Computed values

Crystal & Space group & Theory & Result \\
\hline
monoclinic UPb$_{2}$Cl$_{8}$ & C2/m & r2SCAN+rVV10 & NN U–Cl separation 2.55 Å; NN Pb–Cl separation 2.76 Å \\
orthorhombic Ga$_{2}$MgLa & Pnma & r2SCAN meta-GGA & NN Ga–Ga separation 2.48 Å; NN Mg–Ga separation 2.74 Å; NN La–Ga separation 3.22 Å \\
La6As5F & C2/m & r2SCAN+rVV10 & NN La–As separation 3.02 Å; NN La–F separation 3.03 Å \\
SrPdAl2 & Cmcm & r2SCAN meta-GGA & NN Pd–Al separation 2.55 Å; NN Sr–Pd separation 3.07 Å \\
monoclinic InAuRbCl$_{6}$ & C2 & r2SCAN+rVV10 & NN Au–Cl separation 2.43 Å; NN In–Cl separation 2.43 Å; NN Rb–Cl separation 3.21 Å \\
rhombohedral HgPbTl$_{2}$Cl$_{6}$ & R3 & r2SCAN+rVV10 & NN Hg–Cl separation 2.63 Å; NN Pb–Cl separation 2.83 Å; NN Tl–Cl separation 3.16 Å \\
Ti8O2N3 & C2/m & r2SCAN meta-GGA & NN Ti–N separation 2.06 Å; NN Ti–O separation 2.11 Å \\
cubic InCuLa$_{2}$ & Fm$\bar{3}$m & r2SCAN meta-GGA & NN La–Cu separation 3.33 Å; NN La–In separation 3.33 Å \\
orthorhombic AuCuCa$_{2}$ & Amm2 & r2SCAN meta-GGA & NN Cu–Au separation 2.62 Å; NN Ca–Cu separation 3.05 Å; NN Ca–Au separation 3.07 Å \\
tetragonal RhNiMn$_{6}$ & P4/mmm & r2SCAN meta-GGA & NN Mn–Mn separation 2.62 Å; NN Mn–Ni separation 2.62 Å; NN Mn–Rh separation 2.69 Å \\
orthorhombic Mo$_{3}$Ti$_{3}$B$_{4}$ & Amm2 & r2SCAN meta-GGA & NN B–B separation 1.82 Å; NN Mo–B separation 2.35 Å; NN Ti–B separation 2.35 Å \\
TiMnFe & Imma & r2SCAN meta-GGA & NN Fe–Fe separation 2.38 Å; NN Mn–Fe separation 2.42 Å; NN Ti–Mn separation 2.82 Å \\